Simulation summary

formula; symmetry; case; method; lowest zone-center optical phonon frequency (negative if imaginary) [1/cm]
Li2BiSbO6; R3, rhombohedral; -; MACE-MPA-0 (machine-learned potential); 103.2
CuIr; P-6m2, hexagonal; -; DFT (PBE); 93.23
Li3SrGaTe4; P-43m; -; SevenNet-0+D3(BJ) (machine-learned potential); 32.04
SnPtS3Se; P3m1, trigonal; -; r2SCAN+rVV10; 23.92
ordered Mg0.5Hg0.5Te; R3m, rhombohedral; -; r2SCAN meta-GGA; 28.06
Pt5RuGe2Si; Pm, monoclinic; -; MACE-MPA-0 (machine-learned potential); 31.80
GaAlN2; R3m; -; r2SCAN meta-GGA; 186.5
C (carbon); Fmmm, orthorhombic; uniaxial strain ∥ [100]: +2%, transverse dimensions constant; optB88-vdW; 845.8